Computed values

Crystal  Symmetry  Functional  Result
Ca₂PdAu₃Al₄  P-4m2  DFT-r2SCAN  Pd 4d electron count per atom (filled states) 9.4; band center ε_4d − E_F of occupied Pd states -3.48 eV; Au 5d electron count per atom (filled states) 9.6; band center ε_5d − E_F of occupied Au states -5.61 eV; Al 3p electron count per atom (filled states) 2.5; band center ε_3p − E_F of occupied Al states -3.14 eV
MgCl₂·4H₂O  Pbcn  r²SCAN+rVV10 shifted to the HSE06 gap  photon energy hν at the 1 per micron onset of direct absorption 7.07 eV; theoretical offset of the absorption onset above the band gap 0.11 eV; photon energy hν at the 10 per micron onset of direct absorption 7.67 eV; direct optical absorption coefficient α at λ = 589 nm 0.00 per μm; ideal solar conversion efficiency of a 0.5 micron thick PV cell without phonon-assisted absorption 0.0 %
Rb3GeSe3  C2/m  r²SCAN+rVV10  V_zz(Ge) -3.55 ×10²¹ V/m²; EFG asymmetry (Ge) 0.04; magnitude of the Ge quadrupole coupling constant 16.8 MHz; highest nuclear quadrupole resonance frequency of germanium 2.80 MHz
Ge₃As₂P  C2/m  r²SCAN+rVV10  elastic modulus c46 15.7 GPa
CsAcPdO3  C2/m  DFT-r2SCAN  splitting of the top two valence bands 0.21 eV
Zr3Au2Zn4  C2/m  DFT-r2SCAN  ρλ product along the least favorable axis 20.8 ×10⁻¹⁶ Ω m²; spin polarization P of the electric current 5 %
Ba₂AuO₂Br  R-3m  r²SCAN+rVV10  elastic modulus c11 72.3 GPa; elastic modulus c12 43.0 GPa; elastic modulus c13 32.9 GPa; elastic modulus c33 67.6 GPa; elastic modulus c44 12.6 GPa; elastic modulus c14 4.5 GPa
Ir2Zn  C2/m  DFT-r2SCAN  average Bader volume of Ir 16.0 Å3; average Bader volume of Zn 10.2 Å3
CsRb₂ScCl₆  P2₁/c  r²SCAN+rVV10  effective hole mass along a direction tilted 8° from the normal to the a–b plane 4.3 m0; m_h* along b 17 m0; hole effective mass m_h* at 8° from [100] 21 m0
TaW2Mo  Pmmm  DFT-r2SCAN  magnitude of the Mo quadrupole coupling constant 0.991 MHz; highest nuclear quadrupole resonance frequency of molybdenum 0.266 MHz
Cu11Ga3  Amm2  DFT-r2SCAN  volume-normalized absorption cross section of a small nanosphere in water (400–700 nm) 28 μm²/μm³; volume-normalized absorption cross section of a small nanosphere in water (700–1350 nm) 1.6 μm²/μm³
Au7As  Fm-3m  DFT-r2SCAN  closest Au–As contact distance 2.93 angstrom; nearest-neighbour spacing d(Au–Au) 2.93 angstrom
CsKAuSb  P2₁/m  r²SCAN + spin-orbit coupling  magnitude of the valence-band spin splitting 0.00 meV; linear spin-splitting coefficient for holes 0.00 eV Å; spin splitting Δ_CB 0.00 meV; conduction-band spin-splitting coefficient α 0.00 eV Å
LaPa₃N₆  P2₁/m  DFT-r2SCAN  electron density-of-states effective mass 1.5 m0; effective conduction band density of states (300 K) 4.4e+19 per cm³; energy difference between the first and second conduction bands 0.58 eV; hole effective mass 1.3 m0; density-of-states mass m_d* for holes 2.4 m0; valence-band effective DOS at 300 K 9.2e+19 per cm³
Hf₂TiNi₃PdAs₄  Pm  DFT-r2SCAN  enthalpy of formation -0.77 eV/atom
Ra₂CuCl₆  P2₁/c  r²SCAN+rVV10  valence-band effective DOS at 300 K 3.7e+20 per cm³; energy offset ΔE to the next same-spin valence band 0.00 eV; absolute energy difference between the majority- and minority-spin VBMs 0.08 eV